{"formula": "Si dangling bond with three Si back-bonds near the SiO₂/Si₀.₇₅Ge₀.₂₅(001) interface, the Si₀.₇₅Ge₀.₂₅ strained to Si", "case": "0.8 Å into the Si0.75Ge0.25 from interface 2, total charge 0, reaction: Si• + HF → Si-F + H", "xc": "LC-ωPBE", "remark": "one path at one site in one model; the released atom ends up bonded, not free; not checked against measurements", "energy of the reaction-path starting point relative to the neutral dangling bond and HF at infinite separation [eV]": 0.05, "apparent activation energy relative to the separated neutral dangling bond and gas-phase HF [eV]": 1.34, "E(separated products) − E(separated reactants) [eV]": 0.28}
{"formula": "•Si≡O_3 centre near the polar-face 4H-SiC/SiO₂ interface", "case": "4.6 Å into the amorphous SiO2 from interface 1, the Si face, (0001), of 4H-SiC against SiO2, total charge 0, reaction: Si• + HF → Si-F + H", "xc": "r2SCAN+rVV10", "remark": "one path at one site in one model; the released atom ends up bonded, not free; an end point may not be fully relaxed; the reactants have a lower arrangement; not checked against measurements", "energy of the reaction-path starting point relative to the neutral dangling bond and HF at infinite separation [eV]": -0.36}
{"formula": "a Ga dangling bond (backed by two As and one O) near the interface of Al2O3 on Ga-terminated GaAs(001)", "case": "0.8 Å into the GaAs from interface 1, the upper cation-terminated (001) face of GaAs against Al2O3, total charge 0, reaction: Ga• + HF → Ga-F + H", "xc": "RPBE", "remark": "one path at one site in one model; the released atom ends up bonded, not free; the start is hardly a minimum; not checked against measurements", "energy of the reaction-path starting point relative to the neutral dangling bond and HF at infinite separation [eV]": 0.67}
{"formula": "Si dangling bond back-bonded to three O atoms near the SiO₂/Si(110) interface", "case": "4.3 Å into the amorphous SiO2 from interface 2, total charge 0, reaction: Si• + HF → Si-F + H", "xc": "hybrid DFT (HSE06)", "remark": "one path at one site in one model; the released atom ends up bonded, not free; may include a change elsewhere in the stack; the reactants have a lower arrangement; not checked against measurements", "energy of the reaction-path starting point relative to the neutral dangling bond and HF at infinite separation [eV]": 0.24}
{"formula": "Si dangling bond back-bonded to three C atoms near the Al₂O₃/4H-SiC(0001) interface", "case": "0.8 Å into the 4H-SiC from interface 1, the Si face, (0001), of 4H-SiC against Al2O3, total charge 0, reaction: Si• + HF → Si-F + H", "xc": "DFT (r2SCAN)", "remark": "one path at one site in one model; not checked against measurements", "energy of the reaction-path starting point relative to the neutral dangling bond and HF at infinite separation [eV]": -0.45, "ΔEFS vs. DB⁰ + HF(g) [eV]": -0.33, "E(separated products) − E(separated reactants) [eV]": -0.73}
{"formula": "near-interface Ge dangling bond with three Ge back-bonds at GeO₂/Ge(001)", "case": "1.5 Å into the Ge from interface 2, total charge 0, reaction: Ge• + HF → Ge-F + H", "xc": "hybrid DFT (HSE06)", "remark": "one path at one site in one model; the released atom ends up bonded, not free; the reactants have a lower arrangement; not checked against measurements", "energy of the reaction-path starting point relative to the neutral dangling bond and HF at infinite separation [eV]": 0.11}
{"formula": "Si dangling bond back-bonded to one Ge, one O and one Si near the interface of HfO₂/SiO₂ on Si₀.₇₅Ge₀.₂₅(001) pseudomorphically strained to Si", "case": "0.6 Å into the Si0.75Ge0.25 from interface 1, the upper (001) face of Si0.75Ge0.25 against SiO2, total charge 0, reaction: Si• + HF → Si-F + H", "xc": "hybrid DFT (HSE06)", "remark": "one path at one site in one model; the released atom ends up bonded, not free; an end point may not be fully relaxed; the reactants have a lower arrangement; not checked against measurements", "energy of the reaction-path starting point relative to the neutral dangling bond and HF at infinite separation [eV]": -0.02}
{"formula": "a Ge dangling bond (backed by two Si and one Ge) near the interface of SiO2 on relaxed Si0.5Ge0.5(001)", "case": "0.9 Å into the Si0.5Ge0.5 from interface 1, total charge 0, reaction: Ge• + HF → Ge-F + H", "xc": "DFT (r2SCAN)", "remark": "one path at one site in one model; the released atom ends up bonded, not free; not checked against measurements", "energy of the reaction-path starting point relative to the neutral dangling bond and HF at infinite separation [eV]": -0.25, "apparent activation energy relative to the separated neutral dangling bond and gas-phase HF [eV]": 0.97, "E(separated products) − E(separated reactants) [eV]": 0.98}